We ran HSE06 on Ge1 Ru1 Ta1 (P-6m2) (remark: without LO-TO splitting) and found that its top optical phonon is 277 cm⁻¹.